Calculated properties

Bi2Ge2O7 in C2/m by r²SCAN -> conduction-band density of states effective mass 0.55 m₀, valence-band DOS effective mass 2.34 m₀, closest approach in energy of the next band to the lowest conduction band in the vicinity of the CBM 1.80 eV, minimum directional electron effective mass 0.40 m₀, maximum directional electron effective mass 0.88 m₀, energy separation between the CBM and the opposite-spin conduction band edge 0.00 eV
TmPt8 in I4/mmm by r²SCAN -> shear modulus G 80 GPa, elastic modulus 216 GPa
Mn2FeCo(110) in F-43m by RPBE -> hydrogen adsorption energy calculated with the RPBE functional -0.53 eV, chlorine adsorption energy calculated with the RPBE functional -1.42 eV, DFT-RPBE ΔΔE_ads(H − Cl) 0.89 eV
TiBi in P4/nmm by rev-vdW-DF2 -> net magnetic moment μ 0.00 μB/atom
magnesium zirconium trioxide (MgZrO3) in I4/mcm, (101)-oriented surface by r²SCAN (remark: perhaps lowered by a distortion) -> surface energy γ 0.09 J m-2
Ca2Ga3Ge in Pmm2 by r2SCAN+rVV10 -> net magnetic moment μ 0.00 μB/atom
Sc3CoC4(110) in Immm by r²SCAN -> surface energy γ 1.88 J m-2
SrZrTeO6 in P312 by r2SCAN+rVV10 -> cell volume per atom 14.7 Å³/atom
vanadium(IV) oxide(M1) in P21/c by r2SCAN+U+rVV10 -> density 4.68 g/cc [experiment: density = 4.68 g/cm³]
ZrMo2O8 in P-3m1 by rev-vdW-DF2 -> heat of formation -2.47 eV atom⁻¹
Ca4Ta2O9(0001) in P-3c1 by HSE06, as a correction to r2SCAN -> HSE06 electron affinity -1.72 eV, ionization energy of the lowest-energy surface (HSE06) 4.59 eV
YMnSi2 in Cmcm by r2SCAN+rVV10 -> cell volume per atom 16.7 Å³/atom
ordered Sc0.5Ga0.5N in Pmc21 by HSE06 with spin-orbit coupling where it matters, at 300 K -> density of states effective mass for electrons mde with the HSE06 hybrid functional 0.33 m₀
Li3HoP2 in P-3m1 by r²SCAN (remark: 4f moments left out) -> net magnetic moment μ 0.00 μB/atom
δ-tripotassium hexafluoroaluminate by r2SCAN+rVV10 -> K0 50 GPa
Cr2Rh3(107) in I4/mmm by r²SCAN -> vacuum work function 4.43 eV
CaIn3(100) in Pm-3m by r2SCAN+rVV10 -> surface energy γ 0.80 J m-2
Zn5Al2S8 in I-4m2 by r²SCAN -> hole polaron level depth (ε_pol − E_VBM) 0.57 eV, self-trapping energy for holes 0.15 eV
barium magnesium niobium oxide (Ba3MgNb2O9) in P63/mmc by r²SCAN -> heat of formation -3.20 eV atom⁻¹
Hf2NbC3 in C2/c, no spin by r²SCAN -> cell volume per atom 12.0 Å³/atom
Ta7Al in Pm-3 by r²SCAN -> cell volume per atom 17.9 Å³/atom
Sr12Co6Si11O39(CO3) in P1 by r2SCAN+U -> calculated band gap in the presence of spin-orbit coupling 3.57 eV
HfIrSi in Pnma by r²SCAN -> net magnetic moment μ 0.00 μB/atom
Hf2Ni21B6 in Fm-3m by r²SCAN -> cell volume per atom 9.9 Å³/atom